According to DFT-r2SCAN, the (111) fluorite-type nickel disilicide surface has a non-dissociative H2O adsorption energy with the r2SCAN functional of -0.26 eV. At the DFT-r2SCAN level, the (113) surface of Fe3Ni6Ga (P21/m) shows a non-dissociative H2O adsorption energy with the r2SCAN functional of -0.51 eV. At the DFT-r2SCAN level, the (011) HfZrN surface (Pmn21) shows a non-dissociative H2O adsorption energy with the r2SCAN functional of -1.15 eV. According to DFT-r2SCAN, the (0001) TiWNi6 surface (P-6m2) has a non-dissociative H2O adsorption energy with the r2SCAN functional of -0.90 eV.